| Crystal | Symmetry | Case | Functional | Bader charge of the Ni atom in charge state 0 [e] | Bader charge of the Ni atom in charge state -1 [e] |
|---|---|---|---|---|---|
| Al1 As4 In3 | P-43m, cubic | substitutional nickel impurity at the indium site, an ordered alloy | r2SCAN+rVV10 | 0.39 | 0.40 |